DFT results

1. interstitial O in amorphous In-Zn oxide (In:Zn = 5:1), at a site where it rests at charge 0 as a peroxide ion, with O bonded to Zn at 1.95 Å, In at 2.36 Å, and O bonded to Zn at 2.12 Å, In at 2.15 Å, Fermi level at the conduction band minimum, against ½O2: HISS (remark: a learned potential made the glass; not checked against measurements, and a related check on crystals missed; a single hole may be bound too weakly; one site in one model; includes a lasting rearrangement of the glass) formation energy (charge -1) 0.34 eV